Calculated properties

r2SCAN+rVV10 run on BPSG with an atomic ratio B:P:Si = 3:2:14 (modeled as Si28B6P4O75), reaction B-O + NH3 → B-NH2 + H-O of one molecule with one B-O bond, post-reaction structure for one representative 1.36 Å bond, target B linked to 3 O, leaving-group O linked to 1 B and 1 Si at 127° to that bond (remark: the glass is a bond-switching model) finished: internuclear distance r between the attacked boron and the leaving oxygen = 3.20 angstrom, B···N separation of the attacked centre and the guest molecule's N = 1.39 angstrom, distance between the attacking molecule's nitrogen and the transferring hydrogen = 3.69 angstrom, distance d(O–H) between the leaving and transferred atoms = 0.97 angstrom